Calculated properties

anatase TiO₂ co-doped with 1 B and 1 Ta on Ti sites per 8 formula units, most stable configuration found, fully relaxed cell, P1 symmetry, ideal anatase axes with a ≤ b by PBEsol on r²SCAN+rVV10 geometries (remark: not checked against measurements) => average tantalum Born charge along a 6.69 e, mean Ta BEC along b 8.26 e, mean Born effective charge Z*cc of Ta 6.81 e, average oxygen Born charge along a -2.79 e, mean O BEC along b -2.98 e, mean Born effective charge Z*cc of O -2.62 e
Ti-site co-substituted SrTiO₃ perovskite (1 Sc + 1 Ta, 8-f.u. cell), most stable configuration found, fully relaxed, P1 symmetry, pseudocubic a ≤ b ≤ c by PBEsol on r²SCAN+rVV10 geometries (remark: not checked against measurements; functionals give different space groups) => average tantalum Born charge along a 7.95 e, mean Ta BEC along b 7.95 e, mean Born effective charge Z*cc of Ta 6.82 e, average scandium Born charge along a 5.16 e, mean Sc BEC along b 5.16 e, mean Born effective charge Z*cc of Sc 4.78 e
rutile-type TiO₂ with 1 Nd and 1 Ta substituted on the Ti sublattice per 8-formula-unit cell, lowest-energy configuration in the search, zero-stress geometry, symmetry P1, a ≤ b along the parent rutile axes by PBEsol on r²SCAN+rVV10 geometries (remark: not checked against measurements; functionals give different forms of the rutile cell) => average tantalum Born charge along a 6.79 e, mean Ta BEC along b 7.14 e, mean Born effective charge Z*cc of Ta 8.53 e, average oxygen Born charge along a -2.74 e, mean O BEC along b -2.73 e, mean Born effective charge Z*cc of O -3.33 e
anatase TiO₂ co-doped with 1 Bi and 1 Ta on Ti sites per 8 formula units, most stable configuration found, fully relaxed cell, P1 symmetry, ideal anatase axes with a ≤ b by PBEsol on r²SCAN+rVV10 geometries (remark: not checked against measurements) => average tantalum Born charge along a 8.77 e, mean Ta BEC along b 7.06 e, mean Born effective charge Z*cc of Ta 7.58 e, average oxygen Born charge along a -3.17 e, mean O BEC along b -3.06 e, mean Born effective charge Z*cc of O -2.78 e
anatase TiO2 with 1 Mg for Ti and 2 Ta for Ti in 8 formula units, lowest arrangement found, stress-free, space group Cm, the ideal anatase cell's axes a ≤ b by PBEsol on r²SCAN+rVV10 geometries (remark: not checked against measurements) => average tantalum Born charge along a 6.45 e, mean Ta BEC along b 6.51 e, mean Born effective charge Z*cc of Ta 6.69 e, average titanium Born charge along a 6.61 e, mean Ti BEC along b 6.57 e, mean Born effective charge Z*cc of Ti 5.29 e